Computed values

Formula  Space group  Method  Remark  Energy relative to the composition-weighted average of LaSn₃ and LaPb₃ in their Pm-3m forms [meV per atom]
LaSnPb₂  #123  revPBE  doubtful: it includes the strain energy of another functional's geometry  6.443